RPBE run on strontium zinc silicide SrZnSi (P6₃/mmc, No. 194), (10-12) slab finished: barrier to splitting gaseous NH3 in RPBE = 0.32 eV, barrier to splitting adsorbed NH3 in RPBE = 0.87 eV, transition-state energy for splitting NH3 in RPBE = 0.32 eV, adsorption energy of whole NH3 in RPBE = -0.55 eV, energy of NH3's fragments side by side in RPBE = -1.28 eV
RPBE run on barium aluminum silicide Ba₃Al₃Si (Imm2, No. 44), (001) slab finished: barrier to splitting gaseous NH3 in RPBE = 0.42 eV, barrier to splitting adsorbed NH3 in RPBE = 0.80 eV, transition-state energy for splitting NH3 in RPBE = 0.42 eV, adsorption energy of whole NH3 in RPBE = -0.38 eV, energy of NH3's fragments side by side in RPBE = -0.70 eV